formula; system; functional; remark; log10 of k in s⁻¹ for the step from an intermediate over the barrier at 300 °C; log10 of k in s⁻¹ for the step from an intermediate over the barrier at 400 °C
(101)-oriented alpha-cristobalite SiO2 with a silanol number of 4.9 OH/nm2 (all single silanols); "reaction O-Sn(NMe2)3* + H2S → O-Sn(NMe2)2(SH)* + HNMe2 (co-reactant's ligand exchange; following O-H* + Sn(NMe2)4 → O-Sn(NMe2)3* + HNMe2; the grafted Sn is bonded to one O of the surface), in-plane supercell area of 1.63 nm²"; transition-state theory on r2SCAN+rVV10; this method missed its lab check on barriers; 10.5; 10.8